{"formula": "GaN", "case": "pair made of a Be atom occupying a Ga lattice site and a Fe atom occupying a Ga lattice site (Be_Ga–Fe_Ga), charge -1, spin 5/2, about C1 symmetry, nucleus: Fe with 4 N at 1.95 to 1.99 Å, part of the defect and with the most spin", "xc": "PBEsol on HSE06 geometries", "remark": "transition-metal guests' couplings missed their lab check; the orbital term is left out, and may be large", "isotropic ⁵⁷Fe hyperfine coupling a [MHz]": -10.9, "axial ⁵⁷Fe hyperfine coupling b (A∥ = a + 2b) [MHz]": 0.10}